Computed values

rigid-ion Morse (force field) predicts that NiO [R-3m] (-2.25% uniaxial strain along [11-20]) has a maximum phonon frequency at Γ (simulation cell) of 731.9 cm⁻¹, a strain energy per atom of 4.488 meV atom⁻¹ and a uniaxial stress σ (positive in tension) of -7.006 GPa.
HSE06 gives Ni2Al3In [Pn-3m] a maximum phonon frequency at Γ (simulation cell) of 292.2 cm⁻¹ and a mixing enthalpy with respect to Fm-3m NiIn2 and Fm-3m NiAl2 of 62.68 meV atom⁻¹.